Computed values

| Compound | Space group | Theory | Electron-phonon resistivity at room temperature (SOC included) [μΩ·cm] | Electron MFP at room temperature, SOC included [nm] |
|---|---|---|---|---|
| NaHgBi | F-43m | phonons alone in PBEsol, at 300 K, with spin-orbit coupling | 32.06 | 22.5 |
| OsRhAl2 | Fm-3m | phonons alone in PBEsol, at 300 K, with spin-orbit coupling | 3.82 | 31.4 |
| BaPt | P63/mmc | phonons alone in PBEsol, at 300 K, with spin-orbit coupling | 40.08 | 16.6 |
| ThTe | Pm-3m | phonons alone in PBEsol, at 300 K, with spin-orbit coupling | 8.41 | 27.6 |
| MgPt | P4/mmm | phonons alone in PBEsol, at 300 K, with spin-orbit coupling | 3.04 | 42.9 |
| Pt2CuZn | Fm-3m | phonons alone in PBEsol, at 300 K, with spin-orbit coupling | 3.03 | 52.9 |
| CaYCdTl | F-43m | phonons alone in PBEsol, at 300 K, with spin-orbit coupling | 22.68 | 12.7 |
| cubic ReO3 | Pm-3m | phonons alone in PBEsol, at 300 K, with spin-orbit coupling | 5.78 | 24.4 |